DFT results

| Crystal | Symmetry | Functional | Electronic permittivity by r2SCAN |
|---|---|---|---|
| rhombohedral strontium tin fluoride SrSnF₆ | R3̄, no. 148 | r2SCAN meta-GGA | 2.31 |
| monoclinic BeAl₂SiN₄ | Pc, no. 7 | r2SCAN meta-GGA | 4.23 |